With DFT-LDA, we obtain for K2SeSO5 [No. 1] a volume of 17 Å³ per atom.

Calculations on BaAgInGa2 [Imm2] with DFT (PBEsol) yield a longitudinal speed of sound in a polycrystal of 3.579 km/s, a transverse speed of sound in a polycrystal of 1.946 km/s and an elastic Debye temperature of 224.7 K.